Calculated properties

(2×1)-reconstructed Ge(100) surface with each dimer atom capped by a single Br, etch step Br2(g) → Br (on a further Ge) + Br (on the site's neighbour Ge and the site's own Ge), with the surface's Ge-Ge (the named bond) parted (the first reaction of Br2 near the Ge-Ge back bond of (*Ge)2(*GeBr)GeBr), 1.28 nm² supercell by HSE06-D3(BJ)//r2SCAN+rVV10 (remark: r2SCAN+rVV10 missed its lab check on barriers; a higher saddle may lie on the way; another bond may react more easily) -> activation barrier (from the adsorbed state) 1.22 eV, transition-state energy (relative to the separated reactants) 0.92 eV, reverse barrier 1.25 eV, overall barrier (largest rise from any state to a later one) 1.22 eV
Si(001) 2×1 surface without co-adsorbates, reaction SbH2* → SbH* + H* (decomposition of an adsorbed fragment; the group's H moves to a surface Si atom that is three or more bonds from its site, and its Sb atom bonds to a surface Si atom that is bonded to its site) at the two atoms of one dimer (Si-SbH2 and Si-H), surface cell area 2.36 nm² by HSE06-D3(BJ)//r2SCAN+rVV10 (remark: r2SCAN+rVV10 missed its lab check on barriers; a bare dimer is flat rather than buckled in some state; a spin crossing wasn't calculated; its electronic state is in doubt; the forward barrier counts from a state in which a bond has already changed) -> activation barrier (from an intermediate) 0.74 eV, reverse barrier (largest rise from a minimum to a saddle) 0.75 eV
(101)-oriented alpha-cristobalite SiO2 with a silanol number of 4.9 OH/nm2 (all single silanols), reaction O-SiH2(NHtBu)* + OH → O-SiH(NHtBu)* + H2O (hydrogen abstraction by a radical; following O-H* + SiH2(NHtBu)2 → O-SiH2(NHtBu)* + tBuNH2; the grafted Si is bonded to one O of the surface), 1.63 nm² surface cell by r2SCAN+rVV10 (remark: not checked against measurements; no saddle was found) -> activation barrier (from the start of the path) 0.00 eV, overall barrier (largest rise from any state to a later one, desorption included) 0.17 eV
(100)-oriented Si0.5Ge0.5 with a 2×1 surface whose dimer atoms each carry one H, etch step (*Ge)(*Si)GeF2 + HF(g) + H2O(g) → (*Si)GeF3 + *GeH + H2O(g) (HF breaking the Ge-Ge back bond, with H2O as the proton's relay; once the site has reacted with 1 HF), reacting Ge with initial Ge–F 1.75, 1.77 Å, Ge–Si 2.39 Å and Ge–Ge 2.42 Å, 2.42 Å bond cleaved, 1.22 nm² supercell by RPBE//r2SCAN+rVV10 (remark: r2SCAN+rVV10 missed its lab check on barriers; one random arrangement of the alloy) -> activation barrier (from the adsorbed state) 1.91 eV, transition-state energy (relative to the separated reactants) 1.59 eV, reverse barrier (from the adsorbed products) 1.22 eV
β-Si3N4(0001) with 6.0 NH2 and 6.0 NH per nm², etch step (*N)2(*NH)SiH + HCl(g) → (*N)2(*NH)SiCl + H2(g) (HCl replacing H), 1.50 nm² cell by RPBE//r2SCAN+rVV10 (remark: r2SCAN+rVV10 missed its lab check on barriers; a higher saddle may lie on the way; a proton is already shared or passed in the adsorbed state) -> activation barrier (from the adsorbed state) 1.82 eV